{"formula": "low-density a-InGaZnO4 model with ρ = 4.75 g·cm⁻³", "case": "O atom (neighbours Ga at 1.84 Å (which has 3 O), In at 2.14 Å (5 O), In at 2.17 Å (5 O); 2.83 Å from the defect) at interstitial H (charge -1; as H on metal; nearest metals Ga at 1.6 Å, Zn at 2.1 Å, Ga at 3.2 Å, Zn at 3.4 Å and In at 3.7 Å)", "xc": "r2SCAN ΔSCF", "remark": "not checked against measurements; a learned potential made the glass; usually not the lowest form at this charge; without the cell's charged background, about 0.2 eV higher per unit of positive charge", "core-level O 1s binding-energy shift (relative to its element's mean in the defect-free film) [eV]": -0.88}
{"formula": "methylated a-SiO2 (SiOCH model) with 2.8 Si-CH3 and 1.4 OH per nm²", "case": "FC6H4NH2 adsorbed, 1.45 nm² cell, gas at 10 Pa", "xc": "transition-state theory on r2SCAN+rVV10", "remark": "not checked against measurements; one patch of a glass that a learned potential made; the slab may have a lower form", "log10 of the equilibrium fractional coverage by the intact molecule, ignoring reactions (250 °C)": -5.4}
{"formula": "bare a-HfO2", "case": "reaction [C4H9S]* + MoO2Cl2 → Cl* + [C4H9S]MoO2Cl at a full inhibitor layer of butanethiol (bound by BuSH → C4H9S* + H*; 0.8 per nm²), 1.19 nm² cell, gas at 10 Pa", "xc": "transition-state theory on HSE06-D3(BJ)//r2SCAN+rVV10", "remark": "not checked against measurements; in the adsorbed product the ligand only bridges to the surface; one patch of a glass that a learned potential made; with estimated vibrations", "Arrhenius activation energy of desorption of the gaseous product (400 °C) [eV]": 1.63, "log10 of the rate constant of desorption of the gaseous product in s⁻¹ (400 °C)": 8.1}